Simulation summary

InGaZnO$_{4}$ quenched into the amorphous state at 270 K ps⁻¹, In atom (with a share of the trapped electrons; neighbours O at 2.05, 2.13 and 2.18 Å; nearest metal In at 2.80 Å; 4.16 Å from the defect) at an O vacancy holding one H (charge -1; as H on metal; the missing O was bonded to 2 In and 2 Ga; nearest metals Ga at 1.8 Å, Ga at 2.3 Å, In at 2.5 Å, Zn at 3.4 Å and In at 3.5 Å) by r²SCAN (remark: not checked against measurements; a learned potential made the glass; the structure isn't a minimum in HSE06; it may ionize in a larger cell; metals trap two of the electrons, and in HSE06 such forms are almost never as stable as charge +1; includes a lasting rearrangement of the glass; without the cell's charged background, about 0.2 eV higher per unit of positive charge; with the core hole its sign may differ) => initial-state contribution to the In 1s binding energy shift from the average over In atoms in the defect-free film 0.09 eV, In 1s binding energy shift without final-state effects, relative to the same atom in the absence of the defect 0.55 eV